Computed values

| formula | symmetry | functional | remark | energy of formation [eV/atom] |
|---|---|---|---|---|
| Ba7In3O2 | Cmmm | r²SCAN | - | -1.3 |
| MoSnSe4 | Imm2 | rev-vdW-DF2 | - | -0.2 |
| CaTiF5 | C2/c | vdW-DF2 | doubtful: it includes the strain energy of another functional's geometry | -4.1 |
| Cs3K3P2 | R-3m | HSE06 | - | 0.0 |
| kesterite-type Cu2HgSnSe4 | - | optB86b-vdW | doubtful: it includes the strain energy of another functional's geometry | -0.2 |
| AgInBi | R3m | PBEsol | - | 0.1 |
| Mo6SnPb | P4/mmm | r²SCAN+rVV10+SOC | - | 0.4 |
| MnBiAsO5 | P-1 | r²SCAN | - | -1.6 |